Task: estimate the HSE06 result for a substitutional Li impurity at the Zn site (Li_Zn) in zinc blende ZnS in F-43m, no. 216 (remark: a lower state may be missing; a further charge may be stable; not checked against measurements).
Answer: highest stable charge state 1 e and minimum stable charge state -1 e

Q: What does r2SCAN with HSE06 band edges give for a substitutional H impurity at the F site (H_F) in orthorhombic YF₃ in Pnma, no. 62 (Wyckoff site 8d, coordinated by 3 Y and 8 F at an average distance of 2.55 Å) (remark: a further charge may be stable)?
A: The highest stable charge state is 2 e.

Q: What does HSE06 give for a substitutional Gd impurity at the Be site (Gd_Be) in wurtzite BeO in P6₃mc, no. 186 (remark: the carriers may be the host's own; this method missed its lab check)?
A: The highest stable charge state is 1 e.

Q: What does DD-RSH-CAM give for a substitutional K impurity at the Hf site (K_Hf) in HfZrO₄ in P-1, no. 2 (chemically ordered alloy) (remark: a further charge may be stable)?
A: The highest stable charge state is 1 e and the minimum stable charge state is -3 e.

Q: What does HSE06 give for Zn at an interstitial site (Znᵢ) in normal spinel MgAl₂O₄ (remark: a lower state may be missing; a further charge may be stable; this method missed its lab check)?
A: The highest stable charge state is 2 e.

Q: What does DD-RSH-CAM give for a substitutional Ca impurity at the Ga site (Ca_Ga) in corundum-type Ga₂O₃ (remark: the carriers may be the host's own; a charge may not be stable; a further charge may be stable; this method missed its lab check)?
A: The highest stable charge state is 2 e.

Task: estimate the r2SCAN+rVV10 with HSE06 band edges result for a substitutional Se impurity at the Sb site (Se_Sb) in AlSb (remark: this method missed its lab check).
Answer: highest stable charge state 1 e and minimum stable charge state 0.00 e

Task: estimate the DD-RSH-CAM result for a substitutional Gd impurity at the Zn site (Gd_Zn) in ZnSe (remark: this method missed its lab check).
Answer: highest stable charge state 1 e and minimum stable charge state 0.00 e

Task: estimate the HSE06 result for Ag at an interstitial site (Agᵢ) in Ge₄Se₃S in P-1, no. 2 (chemically ordered alloy) (remark: a lower state may be missing; this method missed its lab check).
Answer: highest stable charge state 1 e and minimum stable charge state -1 e

Q: What does DD-RSH-CAM give for a substitutional Se impurity at the Sb site (Se_Sb) in InSb (remark: a further charge may be stable; this method missed its lab check)?
A: The highest stable charge state is 1 e and the minimum stable charge state is 0.00 e.

Q: What does r2SCAN with HSE06 band edges give for a substitutional vanadium impurity at the Mg site in rutile MgF₂ (remark: this method missed its lab check)?
A: The highest stable charge state is 2 e and the minimum stable charge state is 0.00 e.

Task: estimate the DD-RSH-CAM result for interstitial Li in MgZnO2 in Pmc21 (an ordered alloy) (remark: a lower state may be missing; this method missed its lab check).
Answer: highest stable charge state 1 e and minimum stable charge state 0.00 e

Q: What does HSE06 give for a substitutional Ru impurity at the Sn site (Ru_Sn) in ordered inverse spinel Zn₂SnO₄ in P4₁22, no. 91?
A: The highest stable charge state is 1 e and the minimum stable charge state is -1 e.

Task: estimate the DD-RSH-CAM result for Pd on Zn's site in MgZn7Se8 in F-43m (an ordered alloy, on the 4b site with 4 Se neighbours at a mean 2.47 Å).
Answer: highest stable charge state 1 e and minimum stable charge state -1 e

Task: estimate the r2SCAN with HSE06 band edges result for a substitutional W impurity at the B site (W_B) in Al₇BN₈ in Cm, no. 8 (chemically ordered alloy).
Answer: highest stable charge state 3 e and minimum stable charge state -1 e

Task: estimate the DD-RSH-CAM result for a substitutional Li impurity at the Ga site (Li_Ga) in Ga₇AlAs₈ in F-43m, no. 216 (ordered alloy, 24g Wyckoff site, 4-fold As coordination, average bond length 2.46 Å) (remark: a further charge may be stable).
Answer: highest stable charge state 0.00 e and minimum stable charge state -2 e

Task: estimate the HSE06 result for Cr at an interstitial site (Crᵢ) in Al₂SbAs in P-4m2, no. 115 (chemically ordered alloy) (remark: a lower state may be missing; a charge may not be stable; a further charge may be stable; this method missed its lab check).
Answer: highest stable charge state 2 e